Q: What does r2SCAN ΔSCF give for an O atom (neighbours Zn at 1.95 Å (which has 4 O), Zn at 2.13 Å (4 O), In at 2.18 Å (5 O), In at 2.30 Å (6 O); 2.21 Å from the defect) at an O vacancy (charge +2; the missing O was bonded to 1 In and 4 Zn; nearest metals Zn at 2.0 Å, Zn at 2.0 Å, In at 2.3 Å, Zn at 2.8 Å and Zn at 2.9 Å) in amorphous oxide of In and Zn in the atomic ratio 1:3 (remark: not checked against measurements; a learned potential made the glass; without the cell's charged background, about 0.2 eV higher per unit of positive charge)?
A: The O 1s binding energy relative to the average for oxygen in the defect-free film is 0.23 eV.

Task: estimate the optB88-vdW//r2SCAN+rVV10 result for MoCl5 adsorbed on a full inhibitor layer of HCOOH (bound by HCOOH → CHO2* + ½ H2; 7.2 per nm²), less one molecule per cell, on clean (110) facet of Mo (1.54 nm² cell) (remark: not checked against measurements).
Answer: molecular ΔE_ads (negative for binding) -2.27 eV

Q: What does hybrid DFT (HSE06) give for a hydrogen interstitial defect complexed with a hydrogen interstitial defect in alpha-Al2O3 (space group R-3c) (charge +1, spin 1/2, about C1 symmetry, nucleus: O with 4 Al at 1.86 to 2.00 Å and 2 H at 1.99 to 2.12 Å, 2.12 Å from the atom with the most spin) (remark: this charge is never the stable one)?
A: The ¹⁷O A-tensor eigenvalue of smallest magnitude is -18.7 MHz, the ¹⁷O HFC principal value A_ii (second largest in magnitude) is -18.8 MHz, the ¹⁷O A-tensor eigenvalue of largest magnitude is -46.9 MHz and the core correction A_1c to the ¹⁷O Fermi-contact hyperfine coupling is 7.08 MHz.

Task: estimate the r2SCAN+rVV10 result for the band of the O-H stretch of hydrogen-bonded OH bonded to two Hf (3 modes per cell) at the reacting site before the step O-H* + HfCl4 → O-HfCl3* + HCl on hydroxylated (001) surface of monoclinic HfO2 with 7.6 bridging OH groups per nm² (1.1 nm² cell) (remark: such values missed their lab check in r2SCAN+rVV10; rough for a hydrogen-bonded group).
Answer: anharmonic vibrational frequency in the Morse approximation 3210 cm⁻¹

Q: What does TASK on r2SCAN geometries give for B-doped Si3Ge (P-4m2, 1.5×10²¹ cm⁻³, 4.17% of Si sites substituted) (ordered alloy, periodic array of neutral dopants, site beside 4 Si, at the undoped r2SCAN lattice, site symmetry -42m, no spin-orbit coupling) (remark: not checked against measurements; another form is close in energy, and other methods may prefer it)?
A: The band velocity renormalization v/v_undoped at the Fermi surface (corrected for Brillouin-zone folding) is 1, the fraction of spectral weight remaining in the unfolded band at the Fermi surface (FS) is 99 %, the B-projected weight of the band at E_F is 3.4 % and the percentage contribution of the replaced atom to the undoped band at the Fermi level is 2.7 %.

Q: What does DFT (r2SCAN) give for an O atom (bonded to 4 In at 2.15 to 2.38 Å) in amorphous 10:1:1 indium-gallium-zinc oxide (defect-free, quenched sample 2) (remark: such values missed their lab check; a learned potential made the glass)?
A: The ¹⁷O NMR quadrupolar coupling parameter C_Q is 2.78 MHz and the quadrupolar asymmetry parameter η_Q is 0.48.

Q: What does DFT (LDA) give for WSe2 (4 layers, stacking order AbA CaC BcB CbC) (sites lettered from the bottom, anions in capitals) (remark: not checked against measurements)?
A: The interlayer gap d between layers 1 and 2 from the bottom, measured between facing atomic planes is 3.082 Å, the interlayer gap d between layers 2 and 3 from the bottom, measured between facing atomic planes is 3.089 Å and the interlayer gap d between layers 3 and 4 from the bottom, measured between facing atomic planes is 3.066 Å.

Task: estimate the harmonic transition-state theory on rev-vdW-DF2 result for the reaction Al(N(CH3)2)2(CH3)* → Al(N(CH3)2)(CH3)* + N(CH3)2* on Al-terminated Al3Ti(110) (remark: this method missed its lab check on barriers).
Answer: log10 k_f(200 °C) in s⁻¹ 5.0, log10 k_f(300 °C) in s⁻¹ 6.4, log10 k_f(400 °C) in s⁻¹ 7.4, log10 of the backward rate constant in site⁻¹ s⁻¹ at 300 °C and unit coverages 4.9 and log10 of the reactive sticking coefficient at 300 °C 0.0

Task: estimate the RPBE//r2SCAN+rVV10 result for the etch step *RuO2 + *Cl → RuO2Cl(g) (the Ru is an adatom, and takes Cl from the terrace) on Ru(0001) with 6.0 Cl per nm² on its terrace (1.01 nm² cell) (remark: not checked against measurements; no saddle was found; the open-shell product is less sure).
Answer: activation barrier relative to the initial state 2.16 eV and overall energy barrier, desorption included (largest energy rise from any state to any later state) 2.20 eV

Task: estimate the LAK on r2SCAN geometries result for an O atom (bonded to 2 In and 2 Zn; 2.67 Å from the defect) at an O vacancy holding two H (charge 0; as two H on metals; the missing O was bonded to 2 In and 1 Zn; nearest metals Zn at 1.9 Å, In at 2.0 Å, In at 2.1 Å, In at 3.1 Å and In at 3.4 Å) in amorphous oxide of In and Zn in the atomic ratio 1:1 (remark: such values missed their lab check; a learned potential made the glass; includes a lasting rearrangement of the glass).
Answer: ¹⁷O NMR quadrupolar coupling parameter C_Q 1.10 MHz

Q: What does r2SCAN-D4//ωB97X-D3(BJ) give for the gas-phase dissociation SiMe2(OEt)2 → SiMe2(OEt) + OEt (remark: not checked against measurements; a structure keeps a stray imaginary mode)?
A: The bond dissociation energy (BDE) at 0 K is 4.81 eV.

Q: What does PBE0-D3(BJ) give for gaseous WOCl4(AsH3)?
A: The distance from the central W to the ligand O atom is 1.668 Å, the distance from the central W to the ligand Cl atom is 2.300 Å, the distance from the central W to the ligand As atom is 3.007 Å, the q(W) of the central atom, IAO is 1.49 e and the QTAIM charge on the central W is 2.66 e.

Q: What does LDA on r2SCAN+rVV10 geometries give for ferroelectric t-BaTiO3(001) (P4mm) between (001)-oriented silver plates with no voltage across them (16 cation planes thick, ending in TiO2 below and BaO above, fcc Ag strained to fit the film, abrupt single-domain model, polarized toward the top interface, reached by spontaneous reversal from the opposite polarity) (remark: the same calculation in HSE06 missed its lab check; carriers spilled into the film in r2SCAN+rVV10, so barriers and fields reflect a pinned band edge, not the interface)?
A: The electron barrier height for polarization directed away from the interface is -0.14 eV, the Schottky barrier for electrons Φ_Bn (P toward the contact) is -0.10 eV, the hole barrier Φ_h at the interface with negative bound polarization charge is 1.91 eV and the depth of the valence-band maximum below the electrode Fermi level (P toward the interface) is 1.88 eV.

Q: What does ωB97M-V//ωB97X-D3(BJ) give for Cl-atom loss on electron ionization of gaseous Sb(CF3)Cl2 (products: Sb(CF3)Cl⁺ + Cl + 2 e⁻) (remark: not checked against measurements)?
A: The thermodynamic threshold (T = 0 K) is 12.08 eV.

Q: What does ωB97M-V//ωB97X-D3(BJ) give for the dissociation of YHCl2 into YHCl and Cl in the gas phase (remark: not checked against measurements)?
A: The bond dissociation energy (BDE) at 0 K is 5.42 eV.

Q: What does hybrid DFT (HSE06) give for DB_N (back bonds to two Si) near the Si(110)/SiO2 interface (nitrided SiO2) (0.2 Å into the Si from interface 2) (remark: one site in one model; one charge is only metastable; the defect moves or rebonds away from this site; this method failed its lab check)?
A: The defect level (0/-1) above E_V of silicon is 1.39 eV.